[RPBE-D3//r2SCAN+rVV10] Hf(NMe2)4 adsorbed on hydroxylated anatase TiO2(001), with 4.7 terminal OH per nm², adsorbed as the whole molecule, 0.78 per square nanometre (remark: not checked against measurements; the real surface's reconstruction is left out; at best metastable, as a reacted form is lower in r2SCAN+rVV10): E_ads (negative for stable adsorption) = -1.47 eV
[HSE06 (partly with r2SCAN force constants) + T-matrix and Boltzmann transport] α-GaN, Cl on the N site, charge state +2, free-carrier scattering neglected, defect concentration 1 × 10²⁰ cm⁻³ (remark: the same calculation in r2SCAN missed its lab check on dopants that give free carriers; the defect's scattering is probably a little low): avg. phonon-defect scattering rate (ΔIFC only, f = 1 THz) = 0.053 ns⁻¹, avg. phonon-defect scattering rate (ΔIFC only, f = 1.5 THz) = 0.31 ns⁻¹, avg. phonon-defect scattering rate (ΔIFC only, f = 2 THz) = 1.2 ns⁻¹, avg. phonon-defect scattering rate (ΔIFC only, f = 3 THz) = 24 ns⁻¹, avg. phonon-defect scattering rate (ΔIFC only, f = 4 THz) = 91 ns⁻¹, avg. phonon-defect scattering rate (ΔIFC only, f = 6 THz) = 74 ns⁻¹
[DFT (r2SCAN)] Pb₂ZrTiO₆ (lead zirconium titanium oxide) (R3m), C on the Pb site, lattice site of multiplicity 3 and Wyckoff letter a, bonded to 9 O, bond lengths averaging 2.77 Å (remark: this charge state isn't settled): m_loc(C), q = -3, PAW-sphere projection = 0.30 μB
[rev-vdW-DF2//r2SCAN+rVV10] amorphous Ta₂O₅ with 4.7 OH/nm², bis(ethylcyclopentadienyl)ruthenium adsorbed on a full inhibitor layer of bis(dimethylamino)dimethylsilane (bound by SiMe2(NMe2)2 + H* → SiC4H12N* + C2H7N; 3.1 per nm²), cell footprint 1.27 nm² (remark: not checked against measurements; one patch of a glass that a learned potential made; the slab has a lower form): molecular adsorption energy, E(surface + molecule) − E(surface) − E(molecule) = -0.54 eV
[HSE06 (partly with r2SCAN force constants) + T-matrix and Boltzmann transport] cubic In₂O₃, P on the O site, charge state +1, off-center P, free-carrier scattering neglected, defect concentration 1×10²⁰ cm⁻³, 300 K, RTA (remark: the same calculation in r2SCAN missed its lab check on dopants that give free carriers; the defect's scattering is probably a little low): vibrational frequency below which modes carry 50% of the phonon heat flux = 1.2 THz, phonon mean-free-path threshold below which 50% of heat conduction occurs = 160 nm
[optB88-vdW//rev-vdW-DF2] MoCl₄ (molybdenum chloride) (P-31m) (remark: not checked against measurements; has imaginary modes; open d shells are described poorly without a U): harmonic ΔG of formation from Mo(s) + Cl₂(g) at 200 °C and 1 bar Cl₂ = -0.746 eV atom⁻¹, harmonic ΔG of formation from Mo(s) + Cl₂(g) at 300 °C and 1 bar Cl₂ = -0.682 eV atom⁻¹, harmonic ΔG of formation from Mo(s) + Cl₂(g) at 400 °C and 1 bar Cl₂ = -0.619 eV atom⁻¹
[r2SCAN-D4//PBE0-D3(BJ)] gas-phase reaction AlCl2(NH2) → AlCl(NH2) + Cl (remark: not checked against measurements): bond dissociation enthalpy at 298 K = 487.2 kJ/mol
[HSE06+rVV10 on r2SCAN+rVV10 geometries] one aluminum atom on an unsupported 1T-phase TiS₂ monolayer with one sulfur vacancy on the upper side (remark: not checked against measurements): through-sheet diffusion barrier from above, starting at the landing site = 1.48 eV, penetration barrier from below, relative to the landing site = 1.57 eV
[optB88-vdW//rev-vdW-DF2] Langmuir–Hinshelwood reaction IrCl(CO)₃* + H* → Ir(CO)₃* + HCl* on the Si termination of IrSi(011) (axis convention b < a < c) (remark: the same calculation in rev-vdW-DF2 missed its lab check; the barrier may be too low, as DFT didn't follow the whole path; a much lower path may exist): Ea relative to separately adsorbed reactants = 1.33 eV
[r2SCAN+rVV10] a shorted capacitor of tetragonal (P4mm) KNbO3 (001) between V(001) electrodes, 17 cation planes thick, ending in NbO2, bcc V strained to fit the film, abrupt single-domain model, planes counted from the interface that the polarization points away from (remark: not checked against measurements; the electrode is strained by up to 5.8%): average Bader charge of the cations in cation plane 1 = 2.31 e, average Bader charge of the cations in cation plane 2 = 0.83 e, average Bader charge of the cations in cation plane 3 = 2.85 e, average Bader charge of the cations in cation plane 4 = 0.83 e, average Bader charge of the cations in cation plane 5 = 2.86 e, average Bader charge of the cations in cation plane 6 = 0.83 e
[ωB97M-V//PBE0-D3(BJ)] the gas-phase reaction PH2(tBu) → PH2 + tBu: bond dissociation enthalpy at 298 K = 277.8 kJ/mol, Gibbs free energy of reaction at 298 K and 1 bar = 223 kJ/mol, Gibbs free energy of reaction at 500 K and 1 bar = 186 kJ/mol, Gibbs free energy of reaction at 700 K and 1 bar = 150 kJ/mol
[RPBE on r2SCAN geometries] MgO (magnesium oxide) (Fm-3m), Mg PKA, one simulation of a primary knock-on atom with 6 bonds to oxygen, 0 K cell of 184 atoms, launched with 56.3 eV roughly 3° off [211] and 37° from head-on toward a bonded neighbor, launch line passing 1.1 Å from the oxygen atom 3.5 Å ahead (remark: not checked against measurements): stored defect energy after relaxation = 9.80 eV